Simulation summary

[ΔSCF with r²SCAN (spin-purified singlet)] strained hexagonal BN (ε = (−1, −1)%) with C impurities at (0,0), (1,0) and (2,0) on the boron sublattice and at (-1,-1), (0,0) and (1,-1) on the nitrogen sublattice: ZPL energy = 1.784 eV
[VASP (PBE, k-mesh)] OV⁰ in 3C-SiC with side Ge+Ge+Ge: ZPL energy = 1.162 eV, electron–phonon coupling strength (Huang–Rhys factor S) = 1.71, inverse radiative decay rate = 55.9 ns
[ΔSCF r²SCAN] VV⁰ (side C) in cubic SiC at strain ε = (+2, +2, +2)%: ZPL energy = 0.8547 eV